PBE0-D3(BJ) on r2SCAN+rVV10 geometries run on SiN:H (amorphous, H content 20 at.%, model Si44N62H26), reaction Si-H + H2S → Si-SH + H2 of one molecule with one Si-H bond, attack at Si bearing 2 H and 2 N, leaving H attached to 1 Si, one 1.48 Å bond chosen as representative (remark: barely checked against measurements; the glass is a bond-switching model; other bonds change too; probably about 0.2 eV too low, to judge by coupled cluster on molecules; includes the molecule's move from another atom, where it may react more easily) finished: activation energy relative to the molecule's lowest-energy state next to the bond = 1.17 eV
RPBE + defect scattering theory run on RhAl in Pm-3m, Cl on Rh's site (remark: not checked against measurements) finished: specific residual resistivity (dilute limit) = 44.8 μΩ cm per at.%
r2SCAN on r2SCAN+rVV10 geometries run on bare Si(100) in the p(2×2) buckled-dimer reconstruction, O atom (in C5O5W; bonded to C, and to Si of the surface) of reacted W(CO)6 (split into C5O5W (on Si) and CO (on Si)), adsorption density 0.85 nm⁻² (remark: other products may be lower) finished: ground-state Bader charge of O = -1.36 e, Bader atomic charge q(O) in the core-hole final state, hole charge counted = -0.84 e, adsorbate Bader electron gain in the core-hole state (overstates charge transfer) = 0.27
LAK + Boltzmann transport with a constant mean free path run on Zr3Al2 in P42/mnm, r2SCAN structure (remark: the same calculation in r2SCAN missed its lab check; so anisotropic that a polycrystal's value can lie far from the mean) finished: low-field Hall coefficient R0 for H ∥ a at T = 295 K = 0.873 ×10⁻¹⁰ m³/C, low-field ordinary RH (295 K, H ∥ c) = 5.50 ×10⁻¹⁰ m³/C, ordinary RH at 295 K (low-field limit, directional average, negative if electron-like) = 2.42 ×10⁻¹⁰ m³/C
transition-state theory on rev-vdW-DF2//r2SCAN+rVV10 run on amorphous HfO2 with 6.7 OH per nm², reaction O-H* + Hf(NMe2)4 → O-Hf(NMe2)3* + HNMe2 (Hf(NMe2)4 = tetrakis(dimethylamido)hafnium) at a full inhibitor layer of trichloro(propyl)silane (bound by Si(nPr)Cl3 + H* → SiC3H7Cl2* + HCl; 2.5 per nm²), 1.19 nm² cell, gas at 10 Pa (remark: not checked against measurements; a higher saddle may lie on the way; a surface atom is drawn up, over an unknown barrier; an unconfirmed saddle; one patch of a glass that a learned potential made; other bonds change too; with estimated vibrations) finished: common logarithm of the rate coefficient for the reverse process (per second) at 250 °C = 0.3
DFT (r2SCAN) run on amorphous gallium-zinc oxide (1:1 Ga:Zn), O atom (bonded to 1 Ga and 2 Zn; 3.09 Å from the defect) at interstitial H (charge -1; as H on metal; nearest metals Ga at 1.6 Å, Ga at 2.2 Å, Ga at 3.0 Å, Zn at 3.1 Å and Zn at 3.3 Å) (remark: such values missed their lab check; a learned potential made the glass; usually not the lowest form at this charge) finished: ¹⁷O NMR quadrupolar coupling parameter C_Q = -3.22 MHz, EFG asymmetry parameter η = 0.49
HSE06//r2SCAN+rVV10 run on fluorinated α-Al2O3(0001) [15.3 bridging F nm⁻², 4.4 O nm⁻² → 2 F each], cell area 1.37 nm² (remark: a rebuilt layer, which a real surface needn't reach) finished: VBM position of the slab on the absolute vacuum scale = -10.55 eV, CBM of the slab vs. vacuum = -2.55 eV
unimolecular rate theory on ωB97M(2)//PBE0-D3(BJ) run on gaseous SiCl(CH3)3, 10 Pa in 100 Pa N2 (remark: the same calculation in ωB97M-V missed its lab check on main-group rates; faster routes may be missing) finished: log10 of the total unimolecular decomposition rate constant in s⁻¹ at 100 °C, one-step channels = -30.2, log10 of the total unimolecular decomposition rate constant in s⁻¹ at 200 °C, one-step channels = -20.9, log10 of the total unimolecular decomposition rate constant in s⁻¹ at 300 °C, one-step channels = -14.8, log10 of the total unimolecular decomposition rate constant in s⁻¹ at 400 °C, one-step channels = -10.6, thermal decomposition temperature, defined by k = 0.01 s⁻¹ for total one-step unimolecular decomposition = 710 °C
rev-vdW-DF2 run on MoO2(CH3)Br adsorbed on Mo(110) finished: net Bader charge of the adsorbate = -2.29 e, ΔΦ_ads at an area of 1.12 nm² per adsorbate = -0.49 eV, highest harmonic vibrational frequency of the adsorbate = 3010 cm^-1
B2GP-PLYP-D3(BJ)//ωB97X-D3(BJ) run on gaseous WSF⁺, triplet, cation of: fluorosulfidotungsten (remark: the singlet is spin-contaminated, so the true gap is probably about twice this; spin-contaminated) finished: singlet energy relative to the triplet (without ZPE) = 0.15 eV
scalar-relativistic PBE0 run on isolated neutral Si–Cl atom pair, state: lowest found, energy reference: free atoms (remark: not checked against measurements) finished: pair interaction energy at an interatomic distance of 1.5 Å = 2.561 eV, pair interaction energy at an interatomic distance of 1.6 Å = -0.560 eV, pair interaction energy at an interatomic distance of 1.8 Å = -3.573 eV
r2SCAN+rVV10 run on monoclinic (P21/c) HfO2 with V on 6.25% of the cation sites and N on 3.12% of the anion sites, stress-free, one quasi-random Hf30V2O62N2 cell (remark: not checked against measurements) finished: energy relative to the polar orthorhombic Pca2_1 phase = -49.0 meV per formula unit